| Compound | Symmetry | Case | Theory | Remark | Result |
|---|---|---|---|---|---|
| the reaction Mo((CH3)3CN)2(N(CH3)2)2* → Mo((CH3)3CN)2(CH3NCH2)(N(CH3)2)* + H* on Mo(321) precovered with 7.8 O per nm² | - | 1.67 nm² cell | harmonic transition-state theory on rev-vdW-DF2 | this method missed its lab check on clean surfaces' barriers; the layer rearranges into a higher form than its reference, and a lower one may exist; may be too fast, as any rise to the separated fragments isn't counted | log10 of the unblocked reaction probability per gas-surface encounter at 300 °C (no blocking by the layer) 0.0 |
| bixbyite In2O3 | Ia-3 | N on O's site next to a vacancy of In, charge 0, spin 1, on the In site with 6 O at a mean 2.19 Å, about C1 symmetry, nucleus: O with 4 In at 2.17 to 2.22 Å, 2.91 Å from the atom with the most spin | PBEsol on HSE06 geometries | the sign means little, as η is near 1 | ¹⁷O nuclear quadrupole coupling e²Qq/h -0.92 MHz |
| α-cristobalite SiO2(101) with a single-silanol density of 4.9 nm⁻² | - | loss peak (mostly the symmetric C-H stretch of CH3 bonded to Si) in the infrared difference spectrum (after less before, reacting groups only, field normal to the surface, 20 cm-1 line width) of the step O-SiMe3* + AlMe3 → O-AlMe2* + SiMe4 (earlier: SiMe3(NMe2) binds at O-H and loses NMe2 as HNMe2), 1.6 nm² cell | r2SCAN+rVV10 | not checked against measurements; the product may have lower forms | infrared (IR) absorption intensity lost per simulation cell, as for one line of the same height 2.1 km/mol |
| gas-phase dissociative ionization e⁻ + Sn(NMe2)3 → Sn(NMe2)2 + NMe2⁺ (rearranged) + 2 e⁻ | - | - | PBE0-D3(BJ)//ωB97X-D3(BJ) | not checked against measurements | thermochemical onset at 0 K 6.70 eV |
| zinc-doped ZrO2 in the polar Pca2_1 phase, Zn on 3.12% of cation sites with compensating V_O on 1.56% of O sites | - | clamped to the polar phase's (001) plane at -2% biaxial strain, in its own lowest orientation, one quasi-random Zr31ZnO63 cell | r2SCAN+rVV10 | - | mean Bader net atomic charge on zinc 1.36 e; mean Bader net atomic charge on zirconium 2.69 e; mean Bader net atomic charge on oxygen -1.34 e |
| amorphous LaAlO3 | - | one H2O molecule, at one cell's lowest site, centred 2.28 Å from the nearest atom of the undisturbed glass, closest contact H to O 1.51 Å, at rest | r2SCAN+rVV10 | a learned potential made the glass; for the intact gas, which may also react with the glass; a structure isn't fully relaxed | maximum guest harmonic frequency in the frozen-host approximation 2710 cm-1; 2nd highest harmonic frequency of the guest (host atoms fixed) 2600 cm-1; 3rd largest harmonic wavenumber of the guest species with the host immobilized 1580 cm-1; 4th highest harmonic normal-mode frequency of the gas species with the glass network fixed 1080 cm-1; 5th highest harmonic normal-mode frequency of the gas species with the glass network fixed 1010 cm-1; 6th highest harmonic normal-mode frequency of the gas species with the glass network fixed 910 cm-1 |
| molybdenum mononitride | Pnma | diffusion of interstitial Pt, axes b < c < a | PBEsol on r2SCAN geometries | not checked against measurements; the perfect host can distort, which makes this less sure | diffusion barrier along [010] 3.05 eV; Em in the (100) plane 3.41 eV; upper bound on the barrier to 3D long-range migration, Em 3.87 eV; highest saddle-point energy along the Pt diffusion path relative to bulk Pt 10.93 eV; relative energy of the true interstitial configuration, referenced to the most stable configuration with the atom on a host site 1.49 eV; direct interstitial hopping barrier (no intermediate substitutional configuration) 2.41 eV |
| gas-phase reaction Ga(SiH3)3 → Ga(SiH3)2 + SiH3 | - | - | PBE0-D3(BJ) | not checked against measurements | reaction entropy at a temperature of 298 K and a pressure of 1 bar 163 J/(mol K) |
| wurtzite ZnO containing 25 at.% beryllium relative to total cations | - | (0001) film at +2% biaxial strain, one quasi-random Zn36Be12O48 cell, uniform polarization reversal through the layered hexagonal structure | DFT-r2SCAN | the same calculation in r2SCAN+rVV10 missed its lab check; real films switch at far lower fields | intrinsic switching field from the maximum slope of the energy path, forward 24.5 MV/cm; intrinsic Ec from the steepest slope of the path (backward) 26.1 MV/cm |
| ScAl | Pm-3m | Os diffusion by exchange with a vacancy, starting from Os on Sc's site and a vacancy of Sc, whose lowest pair has Os moved to Al's site, rich limits set by the pure elements or spontaneous vacancies, ignoring other compounds | optB86b-vdW on r2SCAN geometries | the same calculation in r2SCAN missed its lab check; diffusion in real samples may be far faster | diffusion activation energy at the equilibrium vacancy concentration under Sc-rich conditions 2.29 eV; diffusion activation energy at the equilibrium vacancy concentration under Al-rich conditions 1.33 eV |
| amorphous SiOCN with 11% H (modelled as Si40O40N18C10H14) | - | reaction Si-N + CH3OH → Si-OCH3 + H-N of one molecule with one Si-N bond, at one 1.74 Å bond picked for a low transition state, with the attacked Si bonded to 1 O and 3 N, and the leaving N to 3 Si at angles of 110° and 115° to the bond | r2SCAN+rVV10 | this method missed its lab check on reaction energies; the glass is a bond-switching model; the attacked bond doesn't fully break | G(products) − G(reactants) at 25 °C with each gas at 1 bar 0.35 eV; G(products) − G(reactants) at 400 °C with each gas at 1 bar 1.03 eV; G(products) − G(reactants) at 900 °C with each gas at 1 bar 1.88 eV |
| RhCl(CO)2 adsorbed on Rh(211) precovered with 7.5 CO per nm² | - | 1.07 nm² cell | r2SCAN+rVV10//rev-vdW-DF2 | the same calculation in rev-vdW-DF2 missed its lab check on clean surfaces; an adsorbed state may be short-lived; it may split as it lands; the slab's lower magnetic state isn't used | E_ads − E_ads(clean surface), positive if weaker 0.93 eV |